Calculated properties

DD-PBE0 on HSE06 geometries gives the W-Zn pair (W_In–Zn_Ga) in IGZO in P2/m, No. 10 (Ga and Zn ordered in rows, charge 0, spin 1, on the In site with 6 O at a mean 2.19 Å, about Cs symmetry, nucleus: Ga with 5 O at 1.86 to 2.16 Å, 3.6 Å from the atom with the most spin) (remark: sensitive to the k-mesh; rough, as it's sensitive to the k-mesh; the isotropic part lacks core polarization) a Fermi contact term for ⁶⁹Ga of 12.3 MHz and a b(⁶⁹Ga) (axial hf term, A∥ = a + 2b) of 0.64 MHz.
optB86b-vdW on r2SCAN geometries predicts that Na migration by the vacancy mechanism in Ti2AlC in P63/mmc (on Al's site, paired with a vacancy of Al) (remark: the same calculation in r2SCAN missed its lab check; a structure wasn't relaxed in its final electronic state; diffusion in real samples may be far faster) has a Q with thermal equilibrium vacancies (relative to bulk Al) of 3.71 eV.
r2SCAN ΔSCF on r2SCAN+rVV10 geometries predicts that an N atom (bonded to 2 C and Hf, and to Al of the surface; one of 2 alike) of intact adsorbed Hf(NEtMe)4 on clean Al(111) surface (coverage 0.69 per nm²) (remark: not checked against measurements) has a core-level N 1s binding-energy shift (relative to N bonded to 2 C and Hf in gaseous Hf(NEtMe)4, after adding the adsorbate-free surface's work function) of 0.02 eV, an initial-state part of the N 1s shift (relative to N bonded to 2 C and Hf in gaseous Hf(NEtMe)4, after adding the adsorbate-free surface's work function) of 1.89 eV and a final-state (screening) part of the N 1s shift (relative to N bonded to 2 C and Hf in gaseous Hf(NEtMe)4, after adding the adsorbate-free surface's work function) of -1.87 eV.
LC-ωPBE-D3(BJ)/SMD//B3LYP-D4 predicts that the oxidation of the Si–H bond in the SiGe cluster model SiH(GeH3)(OH)–H by H2O2 in aqueous solution (3 further explicit waters, etchant at 1 mol/L, an alternative to the lowest path found, multistep oxidation) (remark: this method missed its lab check) has a maximum Gibbs energy rise from the reactants or any minimum to a later transition state at 25 °C of 151.7 kJ/mol.